DFT results

LiCoRuF6 [P-31c, no. 163] | r2SCAN+U | Co atomic magnetic moment μ(Co): 2.63 μB | Ru atomic magnetic moment μ(Ru): 0.68 μB | F atomic magnetic moment μ(F): 0.04 μB
MnPd3Cu3 [P63/m] | DFT-r2SCAN | Mn atomic magnetic moment μ(Mn): 4.02 μB | Pd atomic magnetic moment μ(Pd): 0.12 μB | Cu atomic magnetic moment μ(Cu): 0.04 μB
Na2CeBiS4 [P2/m] | DFT-r2SCAN | Ce atomic magnetic moment μ(Ce): 1.00 μB
CaRhP2O7 [Imma, no. 74] | DFT-r2SCAN | Rh atomic magnetic moment μ(Rh): 0.20 μB